formula; case; method; remark; result
Cl-decorated (112̄1)[11̄00] symmetric tilt grain boundary in hcp Ru; Ru-site substitution, solute areal density 4.77 nm⁻²; LAK + Landauer transport; "the same calculation in r2SCAN missed its lab check on pure metals' clean boundaries; the solute changed the boundary's structure"; "solute-induced increase in specific grain boundary resistance 0.234 fΩ m²; specific resistance 0.632 fΩ m²; ⟨R⟩, average electron reflection probability 49.9 %; Landauer conductance divided by cross-sectional area 0.7889 ×10¹⁵ S/m²"
Sc at the Σ11 (113)[1-10] symmetric tilt grain boundary in fcc Cu; substituting for Cu, 1.18 solute atoms per nm²; PBEsol + Landauer transport; "the same calculation in r2SCAN missed its lab check on pure metals' clean boundaries; may not be converged"; "solute-induced increase in specific grain boundary resistance 0.0975 fΩ m²; specific resistance 0.163 fΩ m²; ⟨R⟩, average electron reflection probability 15.6 %; Landauer conductance divided by cross-sectional area 0.9594 ×10¹⁵ S/m²"
interstitial O at the asymmetric 35.4° grain boundary (1 -4 1)/(-11 -4 5) (Σ27) in bcc Mo; site ranked 74 of 87 from the most stable by a learned potential, 0.79 solute atoms per nm²; PBEsol + Landauer transport; the same calculation in r2SCAN missed its lab check on pure metals' clean boundaries; "solute-induced increase in specific grain boundary resistance 0.051 fΩ m²; specific resistance 0.960 fΩ m²; mean reflection coefficient for electrons arriving from the (1 4̄ 1) grain 55.1 %; mean reflection coefficient for electrons arriving from the (1̄1 4̄ 5) grain 54.4 %; Landauer conductance divided by cross-sectional area 0.5702 ×10¹⁵ S/m²"
interstitial C at the Σ7 (321)[-111] symmetric tilt grain boundary in CsCl-type NiAl; solute coverage of 3.26 nm⁻²; PBEsol + Landauer transport; "the same calculation in r2SCAN missed its lab check on pure metals' clean boundaries; may not be converged"; "solute-induced increase in specific grain boundary resistance 0.109 fΩ m²; specific resistance 0.818 fΩ m²; ⟨R⟩, average electron reflection probability 46.2 %; Landauer conductance divided by cross-sectional area 0.5649 ×10¹⁵ S/m²"
Mo on the Ru site at the Σ3 (112)[11̄0] symmetric tilt grain boundary of CsCl-type RuAl; solute coverage of 1.15 nm⁻²; PBEsol + Landauer transport; "the same calculation in r2SCAN missed its lab check on pure metals' clean boundaries; may not be converged"; "solute-induced increase in specific grain boundary resistance 0.15 fΩ m²; specific resistance 0.772 fΩ m²; ⟨R⟩, average electron reflection probability 51.3 %; Landauer conductance divided by cross-sectional area 0.6648 ×10¹⁵ S/m²"
Al at the Σ5 (210)[001] symmetric tilt grain boundary in fcc Ir; Ir-site substitution, solute areal density 3.03 nm⁻²; PBEsol with spin–orbit coupling + Landauer transport; "the same calculation in r2SCAN missed its lab check on pure metals' clean boundaries; may not be converged"; "solute-induced increase in specific grain boundary resistance 0.292 fΩ m²; specific resistance 0.788 fΩ m²; ⟨R⟩, average electron reflection probability 60.7 %; Landauer conductance divided by cross-sectional area 0.7698 ×10¹⁵ S/m²"
Cl substituting for Co at the Σ9 (221)[1-10] symmetric tilt grain boundary in fluorite CoSi2; solute coverage of 2.36 nm⁻²; PBEsol + Landauer transport; "the same calculation in r2SCAN missed its lab check on pure metals' clean boundaries; the solute changed the boundary's structure; may not be converged"; "solute-induced increase in specific grain boundary resistance 1.4 fΩ m²; specific resistance 3.29 fΩ m²; ⟨R⟩, average electron reflection probability 73.0 %; Landauer conductance divided by cross-sectional area 0.2216 ×10¹⁵ S/m²"
aluminum at the symmetric [11̄0] tilt boundary Σ3 (112) of fcc rhodium; Rh-site substitution, solute areal density 1.41 nm⁻²; LAK + Landauer transport; "the same calculation in r2SCAN missed its lab check on pure metals' clean boundaries; may not be converged"; "solute-induced increase in specific grain boundary resistance 0.066 fΩ m²; specific resistance 0.413 fΩ m²; ⟨R⟩, average electron reflection probability 49.1 %; Landauer conductance divided by cross-sectional area 1.188 ×10¹⁵ S/m²"